sulvanite-type NbCu₃Te₄ by hybrid DFT (HSE06) -> calculated E_g 1.6 eV
dysprosium oxysulfide in P3̄m1, No. 164 by hybrid DFT (HSE06) (remark: 4f levels left out) -> calculated E_g 4.1 eV
Cd₂HgSeS₂ in Cmc2₁, No. 36 by G0W0 with spin-orbit coupling -> calculated E_g 1.5 eV
MgTm₂S₄ in Fd3̄m, No. 227 by hybrid DFT (HSE06) (remark: 4f levels left out) -> calculated E_g 2.9 eV
Au₂SbS₂ in C2/m, No. 12 by hybrid DFT (HSE06) -> calculated E_g 1.2 eV
TaW in Cmmm by DFT (r2SCAN) -> calculated E_g 0.0 eV
HfZn₄Cd₁₁Te₁₆ in I4̄2m, No. 121 by hybrid DFT (HSE06) -> calculated E_g 0.0 eV
Sn2O3 in R-3 by DD-RSH-CAM with spin-orbit coupling -> calculated E_g 3.9 eV
TiV2Si6 in C222 by DFT (r2SCAN) -> calculated E_g 0.0 eV
MgRuO4 in P2/c by r2SCAN+rVV10 -> calculated E_g 0.2 eV
rubidium tribromoplumbate in Pnma, No. 62 by hybrid DFT (HSE06) -> calculated E_g 3.6 eV
Bi₂Au₂Ca₃ in Cmmm, No. 65 by r2SCAN+rVV10 -> calculated E_g 0.0 eV
GaMgAgSe₃ in C222₁, No. 20 by hybrid DFT (HSE06) -> calculated E_g 2.0 eV
TiZr₂₆O₅₄ in Fm3̄m, No. 225, spin-unpolarized by DFT (r2SCAN) -> calculated E_g 2.5 eV
BeNa₆O₄ in P6₃mc, No. 186 by hybrid DFT (HSE06) -> calculated E_g 3.7 eV
TcSn₁₆Ca₇O₃₂ in Cm, No. 8 by hybrid DFT (HSE06) -> calculated E_g 2.4 eV